Calculated properties

## KY2AsTe2 (P-3m1)
HSE06 hybrid DFT results
computed E_gap: 0.83 eV

## CdInGaS4 (I-4)
r2SCAN+rVV10 results
computed E_gap: 2.35 eV
expt.: CdInGaS4 (phase not stated): band gap 2.58 eV (single crystal, 20 K, indirect, optical absorption edge)

## W2TeSe3 (Cmce)
HSE06 hybrid DFT results
computed E_gap: 1.45 eV

## Cd2Be2TeSe3 (C2)
HSE06 hybrid DFT results
computed E_gap: 2.47 eV

## Ca12CuMg5Ir6O36 (P-1)
HSE06 hybrid DFT results
computed E_gap: 1.54 eV

## Hf2Hg (I4/mmm)
HSE06 hybrid DFT results
computed E_gap: 0.00 eV

## BeZnGe2As4 (I-4)
DD-RSH-CAM with spin-orbit coupling results
computed E_gap: 1.23 eV

## ZnInAlSnN4 (Pc)
HSE06 hybrid DFT results
computed E_gap: 2.08 eV